DFT results

Within RPBE, Co(0001) with a single Co adatom is found to have a d(ad–Co), shortest, most stable site of 2.28 angstrom, a height above the topmost atom of the clean surface at the most stable adsorption site of 1.74 angstrom, an atoms-in-molecules (AIM) charge at the lowest-energy site of 0.06 e, an abs(ms) of the adatom from Hirshfeld partitioning, lowest-energy adsorption site of 2.17 Bohr magnetons and an E(hcp) − E(fcc) of -0.095 eV.